Q: What does r2SCAN+rVV10 give for an interstitial Mo atom in rock-salt PbSe [Fm-3m, cubic]?
A: The r_min(Mo–Se), charge state q = +4 is 2.47 angstrom, the r_min(Mo–Se), charge state q = +3 is 2.55 angstrom and the r_min(Mo–Se), charge state q = +2 is 2.58 angstrom.